{"compound": "KHTe2O6F2", "space_group": "P1, triclinic", "method": "r2SCAN+rVV10", "atomic volume [A^3/atom]": 13.6}